DFT results

scalar-relativistic PBE0 gives the isolated neutral Hg–Bi diatomic system (vs. Ecm, classical scattering on the repulsive part of V(r), lowest state found) (remark: not checked against measurements) an elastic momentum-transfer cross section Qm at 100 eV of 6.32 Å², an elastic momentum-transfer cross section Qm at 300 eV of 4.24 Å², an elastic momentum-transfer cross section Qm at 1000 eV of 2.51 Å² and an elastic momentum-transfer cross section Qm at 3000 eV of 1.44 Å².

scalar-relativistic CCSD(T) gives the isolated neutral P–K diatomic system (vs. Ecm, classical scattering on the repulsive part of V(r), lowest state found) (remark: not checked against measurements) an elastic momentum-transfer cross section Qm at 100 eV of 3.39 Å², an elastic momentum-transfer cross section Qm at 300 eV of 1.91 Å², an elastic momentum-transfer cross section Qm at 1000 eV of 0.815 Å² and an elastic momentum-transfer cross section Qm at 3000 eV of 0.351 Å².

scalar-relativistic PBE0 gives an isolated pair of neutral Cr and Ga atoms (lowest electronic state found, classical scattering by the repulsive part of the potential, by centre-of-mass energy) (remark: not checked against measurements) an elastic momentum-transfer cross section Qm at 100 eV of 3.61 Å², an elastic momentum-transfer cross section Qm at 300 eV of 2.16 Å², an elastic momentum-transfer cross section Qm at 1000 eV of 1.10 Å² and an elastic momentum-transfer cross section Qm at 3000 eV of 0.571 Å².

scalar-relativistic LDA gives the isolated neutral O–Rh diatomic system (vs. Ecm, classical scattering on the repulsive part of V(r), lowest state found) (remark: not checked against measurements) an elastic momentum-transfer cross section Qm at 100 eV of 2.47 Å², an elastic momentum-transfer cross section Qm at 300 eV of 1.55 Å², an elastic momentum-transfer cross section Qm at 1000 eV of 0.813 Å² and an elastic momentum-transfer cross section Qm at 3000 eV of 0.372 Å².

scalar-relativistic r2SCAN gives an isolated pair of neutral N and V atoms (lowest electronic state found, classical scattering by the repulsive part of the potential, by centre-of-mass energy) (remark: not checked against measurements) an elastic momentum-transfer cross section Qm at 100 eV of 1.90 Å², an elastic momentum-transfer cross section Qm at 300 eV of 1.14 Å², an elastic momentum-transfer cross section Qm at 1000 eV of 0.531 Å² and an elastic momentum-transfer cross section Qm at 3000 eV of 0.215 Å².

scalar-relativistic LDA gives an isolated pair of neutral Be and Xe atoms (lowest electronic state found, classical scattering by the repulsive part of the potential, by centre-of-mass energy) (remark: not checked against measurements) an elastic momentum-transfer cross section Qm at 100 eV of 2.87 Å², an elastic momentum-transfer cross section Qm at 300 eV of 1.47 Å², an elastic momentum-transfer cross section Qm at 1000 eV of 0.636 Å² and an elastic momentum-transfer cross section Qm at 3000 eV of 0.258 Å².

scalar-relativistic CCSD(T) gives the isolated neutral F–Hg diatomic system (vs. Ecm, classical scattering on the repulsive part of V(r), lowest state found) (remark: not checked against measurements) an elastic momentum-transfer cross section Qm at 100 eV of 3.38 Å², an elastic momentum-transfer cross section Qm at 300 eV of 2.06 Å², an elastic momentum-transfer cross section Qm at 1000 eV of 1.06 Å² and an elastic momentum-transfer cross section Qm at 3000 eV of 0.520 Å².

scalar-relativistic LDA gives an isolated pair of neutral Tc and Ta atoms (lowest electronic state found, classical scattering by the repulsive part of the potential, by centre-of-mass energy) (remark: not checked against measurements) an elastic momentum-transfer cross section Qm at 100 eV of 4.52 Å², an elastic momentum-transfer cross section Qm at 300 eV of 3.14 Å², an elastic momentum-transfer cross section Qm at 1000 eV of 1.89 Å² and an elastic momentum-transfer cross section Qm at 3000 eV of 1.07 Å².

scalar-relativistic PBE0 gives an isolated pair of neutral Li and Se atoms (lowest electronic state found, classical scattering by the repulsive part of the potential, by centre-of-mass energy) (remark: not checked against measurements) an elastic momentum-transfer cross section Qm at 100 eV of 1.76 Å², an elastic momentum-transfer cross section Qm at 300 eV of 0.902 Å², an elastic momentum-transfer cross section Qm at 1000 eV of 0.359 Å² and an elastic momentum-transfer cross section Qm at 3000 eV of 0.134 Å².

scalar-relativistic LDA gives the isolated neutral Rh–Bi diatomic system (vs. Ecm, classical scattering on the repulsive part of V(r), lowest state found) (remark: not checked against measurements) an elastic momentum-transfer cross section Qm at 100 eV of 5.68 Å², an elastic momentum-transfer cross section Qm at 300 eV of 3.76 Å², an elastic momentum-transfer cross section Qm at 1000 eV of 2.17 Å² and an elastic momentum-transfer cross section Qm at 3000 eV of 1.22 Å².

scalar-relativistic CCSD(T) predicts that the isolated neutral Zr–Nb diatomic system (vs. Ecm, classical scattering on the repulsive part of V(r), lowest state found) (remark: not checked against measurements) has an elastic momentum-transfer cross section Qm at 100 eV of 4.61 Å², an elastic momentum-transfer cross section Qm at 300 eV of 3.04 Å² and an elastic momentum-transfer cross section Qm at 1000 eV of 1.70 Å².

scalar-relativistic Hartree-Fock gives the isolated neutral As–Lu diatomic system (vs. Ecm, classical scattering on the repulsive part of V(r), lowest state found) (remark: not checked against measurements) an elastic momentum-transfer cross section Qm at 100 eV of 4.73 Å², an elastic momentum-transfer cross section Qm at 300 eV of 2.98 Å², an elastic momentum-transfer cross section Qm at 1000 eV of 1.67 Å² and an elastic momentum-transfer cross section Qm at 3000 eV of 0.936 Å².